Simulation summary

According to PBEsol, Pd substituting for Co in Mn2CoGe in F-43m (1 in 8) (remark: doubtful) has a DOS near EF (about ±0.4 eV) of 0.792 states/eV per atom, a spin polarization P close to the Fermi level of 62.63 %, a total spin magnetic moment of the cell of 25 Bohr magnetons and a highest spin moment of any atom of 2.712 Bohr magnetons. At the SCAN level, Ca2LaInSe2S2 in P2/m shows a calculated energy band gap of 0.1 eV. According to HSE06, a (11-20)-oriented film of InGa4Bi (around 7 Å in thickness) (remark: doubtful) has a DOS near EF (about ±0.2 eV) of 0.349 states/eV per atom. At the HSE06 level, neutral S on the Bi site (S_{Bi}) (3-fold site) in a sheet of Bi2Sb2S3Se3 (periodic cell with 30 atoms) (remark: doubtful) shows an electron affinity χ of 4.9 eV. At the PBEsol level, the (100) surface of TiMoVO6 in P42nm (7.0 Å film) (remark: doubtful) shows a γ_surf of 0.9 J/m2. According to r2SCAN+D3(BJ), InGaAl2O6 in C2/c has a ΔEf of -2.6 eV per atom. At the r2SCAN+SOC level, a (110) slab of MgMo4Ir5 in P4/mmm (7.8 Å thick layer) shows a work function φ of 4.7 eV. At the PET-MAD-S 1.6 (machine-learned potential) level, RaI4 in P-1 shows an atomic volume of 45 Å³ per atom. At the r2SCAN+D3(BJ) level, MoReS4 in Pc shows a ΔEf of -0.7 eV per atom. At the r2SCAN level, a Co-for-Au substitution (Co_{Au}) in CaPdAuAg in I-4m2 (1/8 substitution) shows a DOS near EF (about ±0.4 eV) of 0.282 states/eV per atom, a spin polarization P close to the Fermi level of -4.88 %, a total spin magnetic moment of the cell of 1.883 Bohr magnetons and a highest spin moment of any atom of 2.026 Bohr magnetons. According to OFR2, Ga2CrAlO6 in R3 has a CBM effective mass of 0.39 m_0. At the r2SCAN level, the (100) surface of Be2Zn3SSe4 in I-4m2 (7.6 Å film) shows an IP of 5.9 eV. According to LDA, the (110) surface of In3As2Sb in Cmc21 (13.0 Å film) has an electron affinity χ of 4.5 eV. According to HSE06, a (010) slab of Cs2PdS2 in Immm (7.4 Å thick layer) has an electron affinity χ of 1.9 eV. At the r2SCAN level, a neutral La self-interstitial (La_{i}) in MgLa9Sn2 in P4/mmm (periodic cell with 24 atoms) shows a greatest distance moved by any host atom of 0.372 Å. At the PBEsol level, a Ni-for-Cu substitution (Ni_{Cu}) (next to 8 Au and 4 Zn) in Au4Cu3Zn in C2/m (1/12 substitution) shows a lattice parameter a of 5.630 Å, a cell length b of 5.628 Å, a lattice constant c of 7.809 Å, an average nearest-neighbor distance at the 12-coordinate dopant site of 2.730 Å and a volume change per atom of -0.274 %.